We ran HSE06-D3(BJ)//r²SCAN+rVV10 on the reaction [C7H17NO2Si]H* + Hf(NMe2)4 → [C7H17NO2Si]Hf(NMe2)3* + HNMe2 (Hf(NMe2)4 = tetrakis(dimethylamido)hafnium) at a full inhibitor layer of (3-aminopropyl)triethoxysilane (bound by APTES + H* → SiC7H18NO2* + C2H6O; 1.7 per nm²), less one molecule per cell, on amorphous HfO$_{2}$ with 6.7 OH per 100 Å² of surface (1.19 nm² cell) (remark: not checked against measurements; one patch of a glass that a learned potential made; the reference layer relaxed to a lower form) and found that its transition-state energy (relative to the separated reactants) is 0.17 eV, its activation barrier (from the adsorbed state) is 1.69 eV, its reaction energy (from the separated reactants to the adsorbed products) is -0.70 eV and its reaction energy (from the separated reactants to the separated products) is -0.25 eV.